DFT results

Calculations on Al₂GaP₃ (P3m1) (at 8 GPa) with MS0 yield a V/N of 19.0 Å^3/atom.